DFT results

[r2SCAN molecular dynamics] BN (F-43m), recoiling N atom, bonded to 4 B, 184-atom cell at 0 K, kicked along [-0.2 -1 -0.57], 29° from pointing at a bonded neighbour, on a line that passes 0.8 Å from the B atom 1.4 Å ahead: peak kinetic energy of the most energetic secondary recoil for a primary recoil of 11.9 eV = 2.5 eV, peak kinetic energy of the most energetic secondary recoil for a primary recoil of 17.2 eV = 3.8 eV, peak kinetic energy of the most energetic secondary recoil for a primary recoil of 24.8 eV = 5.5 eV, peak kinetic energy of the most energetic secondary recoil for a primary recoil of 29.7 eV = 6.5 eV, peak kinetic energy of the most energetic secondary recoil for a primary recoil of 32.6 eV = 7.1 eV, peak kinetic energy of the most energetic secondary recoil for a primary recoil of 35.7 eV = 7.6 eV